Formula & System & Functional & Remark & Result \\
\hline
Mo atom dissolved interstitially in amorphous W39Si23N38 & geometry-optimized from the largest cavities, site average & r2SCAN & a learned potential made the glass & Mo Bader charge in the transition state for the lowest-barrier migration hop 0.89 e; VB(Mo) at the TS of the lowest-Ea hop 15.1 Å^3; magnetic moment of Mo at the easiest hop's saddle 0.0 Bohr magnetons; nearest-neighbour distance of Mo at the saddle point of the lowest-barrier hop 2.06 Å \\
bare (0001)-oriented β-Si3N4 surface & F atom (in F4W; bonded to W; one of 3 alike) of reacted WF6 (split into F4W (on N and Si) and 2 × F (on Si)), surface coverage 0.67 nm⁻² & r2SCAN ΔSCF on r2SCAN+rVV10 geometries & not checked against measurements; the surface is metastable, as it has a lower form; other products may be lower & F 1s CLS in the initial-state approximation, relative to F bonded to W in isolated WF6 molecules 0.43 eV \\
Sn(NMe2)4 adsorbed on amorphous InGaZnO4 with 6.9 OH per nm² & non-dissociative adsorption, θ = 0.86 nm⁻² & HSE06-D3//r2SCAN+rVV10 & not checked against measurements; one small patch, and a learned potential made the glass; the surface is metastable, as it has a lower form; at best metastable, as a reacted form is lower in r2SCAN+rVV10 & adsorption energy E_ads (negative = exothermic) -2.22 eV \\
elementary step cyclo[CCHCHCHCHCH]* + O* -> cyclo[CCCHCHCHCH]* + OH* on the Ru(10-15) surface & - & RPBE//rev-vdW-DF2 & - & reaction barrier referenced to the separately adsorbed reactants 1.67 eV \\
clean Si(100)-p(2×2) with buckled dimers & band of the Hf-Cl stretch of Cl bonded to Hf (mixed with the motion of the slab's own bonds; the lower in wavenumber of 2 such; one mode per cell) at the reacting site after the step HfCl4 → HfCl3* + Cl*, in-plane cell area of 1.2 nm² & r2SCAN+rVV10 & the product may have lower forms & mean length of the bonds involved in the stretch 2.376 Å; Cartesian spring constant between the bonded atoms along the internuclear axis 10.4 eV/Å² \\
amorphous SiO2 with 4.1 OH per nm² & reaction nPrCOOH → C4H7O2* + H* (by O-H scission, opening one of the surface's Si-O bonds; nPrCOOH = butanoic acid), 1.45 nm² cell & HSE06-D3(BJ)//r2SCAN+rVV10 & not checked against measurements; one patch of a glass that a learned potential made; the slab has a lower form & reaction energy with the products still adsorbed, referenced to the separated reactants -0.76 eV \\
O-covered Mo(110) (0.50 ML, threefold sites, 2×1) & In atom (bonded to 3 C, and to O of the surface) of intact adsorbed InMe3, surface coverage 0.89 nm⁻² & PBEsol ΔSCF on r2SCAN+rVV10 geometries & not checked against measurements; at best metastable, as a reacted form is lower & core-level In 3d5/2 binding-energy shift (relative to In bonded to 3 C in gaseous InMe3, after adding the adsorbate-free surface's work function) -1.82 eV \\
an extra Cu atom in amorphous Mo2C & relaxed from the largest voids, mean over sites & RPBE on r2SCAN geometries & the same calculation in r2SCAN missed its lab check; a learned potential made the glass; single hops understate the barrier to diffusion & migration barrier of the lowest-energy single hop, relative to its starting site 1.34 eV; insertion energy at the transition state of the easiest hop, with respect to bulk Cu 2.61 eV \\